First-principles data

Compound	Symmetry	Case	Functional	Remark	Result
GeBi2Se4	R-3m	ε_biax = +1.6% in the (0001) plane, all other strains zero	LDA	-	computed E_g 0.00 eV
In2AlGaS4	P1	-	AM05	-	electron band mass 0.22 m₀
NiBiNO	P4/nmm	at 6 GPa	HSEsol	-	computed E_g 0.00 eV
hydrogen bromide	Fm-3m	1.5 GPa	LDA	-	average DOS within approximately ±0.2 eV of the Fermi level 0.407 states/eV per atom; ⟨v_F⟩ 3.974 10⁵ m/s
AgScSiSe4	I-4	-	PET-OMAD-S (machine-learned potential)	-	heat of formation -0.70 eV per atom
RbYIn2I6	R3	-	HSE06	doubtful	electron band mass 1.83 m₀
LuFeNSe	P4/mmm	-	r2SCAN	not the ground state	volumetric mass density 8.351 g/cm3; avg. NN distance r_NN 2.407 Å; lattice parameter a 3.404 Å; unit-cell parameter c 5.558 Å; average Se-site bond length (6 nearest neighbors) 2.531 Å
TaSiC2	P-4m2	on the lattice of TiSiC2	vdW-DF2	-	average DOS within approximately ±0.2 eV of the Fermi level 0.591 states/eV per atom; ⟨v_F⟩ 3.731 10⁵ m/s